First-principles data

| crystal | space group | case | experiment | functional | remark | result |
|---|---|---|---|---|---|---|
| LuPb2NbO6 | P4/mmm | - | - | r2SCAN meta-GGA | - | formation energy per atom -2.4 eV per atom |
| SrSn$_{3}$O$_{4}$ | Cm | - | - | MACE-MPA-0 (machine-learned potential) | doubtful: it includes the strain energy of another functional's geometry | formation energy per atom -1.6 eV per atom |
| TiSnS$_{4}$ | P3m1 | biaxial ε$_{∥}$ = +1%, (0001) plane | - | MACE-MPA-0+D3(BJ) (machine-learned potential) | - | volume 21 A^3/atom |
| MnSi$_{2}$ | Fm$\bar{3}$m | - | - | SevenNet-l3i5 (machine-learned potential) | - | energy relative to the I4/mcm phase 85.52 meV/atom |
| Ru$_{5}$Ir | P$\bar{6}$m2 | - | - | DFT-LDA | - | volume 13 A^3/atom |
| Bi$_{2}$MnFeO$_{6}$ | R3 | biaxial ε$_{∥}$ = -3%, (0001) plane | - | DFT (PBEsol) | - | net magnetic moment μ 0.7 μB/atom |
| CdHg$_{2}$Te$_{3}$ | Cm | - | - | DFT (PBEsol) | - | lattice parameter a 7.960 Å; lattice parameter b 13.79 Å; lattice parameter c 7.957 Å; crystallographic density D$_{x}$ 7.231 g/cc; mean NN distance 2.810 Å; lattice parameter β (conventional cell) 109.5 deg |
| Ga$_{2}$AlInO$_{6}$ | R3 | - | - | DFT (PBEsol) | - | formation energy per atom -2.2 eV per atom |
| SnGeSi2O8 | Pmmm | - | - | MACE-MPA-0 (machine-learned potential) | - | lowest optical phonon frequency at Γ (imaginary shown as negative) 126.9 cm^-1 |
| GaAlBN3 | P3m1 | at 5 GPa | - | DFT (PBEsol) | - | volume change -2.123 % |
| BaGe | P63/mmc | started as wurtzite | - | DFT-LDA | - | crystallographic density D$_{x}$ 3.980 g/cc; mean NN distance 3.163 Å; lattice parameter a 5.656 Å; lattice parameter c 6.325 Å; closest interatomic contact involving barium 3.163 Å |
| BaSrRu$_{2}$O$_{6}$ | Amm2 | - | - | DFT (PBEsol) | - | lattice parameter a 7.461 Å; lattice parameter b 3.247 Å; lattice parameter c 10.32 Å; crystallographic density D$_{x}$ 6.946 g/cc; mean NN distance 2.109 Å |
| MoSbI | P$\bar{6}$m2 | - | - | DFT-LDA | - | calculated electronic band gap 0.0 eV |
| W$_{2}$S$_{3}$Se | P3m1 | biaxial ε$_{∥}$ = -1.2%, (0001) plane | - | PBE+D3(BJ) | - | lowest optical phonon frequency at Γ (imaginary shown as negative) 30.00 cm^-1; direction-averaged optical dielectric constant 12.02; long-wavelength index of refraction (isotropic average) 3.467 |
| Ba$_{4}$Pb$_{3}$CrO$_{12}$ | P2/m | - | - | r2SCAN meta-GGA | - | maximum spin magnetic moment on a single atom 2.060 μ_B |
| GeTiO$_{4}$ | P6$_{3}$mc | - | - | DFT (PBEsol) | - | crystallographic density D$_{x}$ 2.256 g/cc; mean NN distance 1.748 Å |
| ScGa$_{2}$AlN$_{4}$ | P$\bar{4}$2m | - | - | PBE+rVV10L | - | volume 12 A^3/atom |
| TaNb$_{3}$N$_{4}$ | P3m1 | - | - | PET-OMAD-S (machine-learned potential) | - | formation energy per atom -1.2 eV per atom |
| BaSrPI | R3m | - | - | DFT (PBEsol) | doubtful | hole conductivity effective mass (directional harmonic mean) 1.394 m_e |
| Pb$_{5}$CdSe$_{6}$ | C2/m | - | - | GFN1-xTB (tight binding) | - | volume 26 A^3/atom |
| CaLaNi$_{2}$S$_{6}$ | Fm$\bar{3}$m | - | - | DFT (PBE) | - | formation energy per atom -0.9 eV per atom |
| Na$_{2}$SO$_{4}$-V | - | biaxial ε$_{∥}$ = +1.5%, (001) plane | - | RPBE | doubtful | hole conductivity effective mass (directional harmonic mean) 6.088 m_e |
| RuIr | P$\bar{6}$m2 | biaxial ε$_{∥}$ = -3.6%, (0001) plane | - | CHGNet 0.3.0 (machine-learned potential) | - | elastic strain energy 44.71 meV/atom; average in-plane normal stress (+ tensile, − compressive) -15.67 GPa |
| BaPbSn2O6 | Amm2 | - | - | GW (G0W0@PBE) | - | calculated electronic band gap 2.4 eV |
| C15 ZrV$_{2}$ | Fd$\bar{3}$m | biaxial ε$_{∥}$ = -1%, (110) plane | - | DFT (PBEsol) | - | density of electronic states g(E) within roughly 0.2 eV on either side of the Fermi level 1.836 states/eV per atom; elastic strain energy 0.824 meV/atom; average in-plane normal stress (+ tensile, − compressive) -0.800 GPa |
| CoCuAl$_{5}$ | Cm | - | - | r2SCAN meta-GGA | doubtful: it includes the strain energy of another functional's geometry | formation energy per atom -0.1 eV per atom |
| Ta2O5 | I4/mmm | at 2.5 GPa | Ta2O5 (phase not stated) at ambient pressure: density 8.02 g/cm³ | DFT (PBEsol) | - | lattice parameter a 5.239 Å; lattice parameter c 9.481 Å; crystallographic density D$_{x}$ 5.641 g/cc; mean NN distance 1.899 Å; minimum first-shell distance around O 1.874 Å; d$_{max}$ from O to its first coordination shell 1.918 Å |
| NbP | I4$_{1}$md | biaxial ε$_{∥}$ = +1.6%, (001) plane | - | r2SCAN meta-GGA | - | elastic strain energy 9.320 meV/atom; average in-plane normal stress (+ tensile, − compressive) 5.908 GPa |
| ScGaSnO5 | P2/m | - | - | SevenNet-l3i5 (machine-learned potential) | - | Hill shear modulus 60.72 GPa; Hill-averaged Young's modulus 158.6 GPa; Poisson's ratio (Voigt–Reuss–Hill average) 0.306; longitudinal sound velocity v$_{l}$ (polycrystalline) 6.571 km/s; shear sound speed (polycrystalline) 3.475 km/s; θ$_{D}$ from the mean sound velocity 492.6 K |
| GeSi$_{3}$O$_{8}$ | C2/m | - | - | DFT (PBEsol) | - | hole conductivity effective mass (directional harmonic mean) 1.282 m_e; Hill shear modulus 186.6 GPa; Hill-averaged Young's modulus 456.8 GPa; Poisson's ratio (Voigt–Reuss–Hill average) 0.224; longitudinal sound velocity v$_{l}$ (polycrystalline) 10.46 km/s |
| AlCu | P3m1 | - | AlCu (body-centered orthorhombic): band gap 0 eV (metallic, no gap) | r2SCAN meta-GGA | - | calculated electronic band gap 0.0 eV |
| InGa$_{3}$O$_{6}$ | Cm | biaxial ε$_{∥}$ = -3%, (010) plane | - | DFT (PBE) | - | lattice parameter a 12.41 Å; lattice parameter b 3.238 Å; lattice parameter c 5.823 Å; crystallographic density D$_{x}$ 6.112 g/cc; mean NN distance 1.887 Å; minimum first-shell distance around Ga 1.825 Å |